First-principles data

| Formula | Space group | Theory | Result |
|---|---|---|---|
| aluminum selenate | R-3, #148 | r2SCAN | electronic permittivity by r2SCAN 2.75 |
| Ba3Sn4Bi | Cmc21 | r2SCAN+rVV10 | calculated band gap 0.0 eV |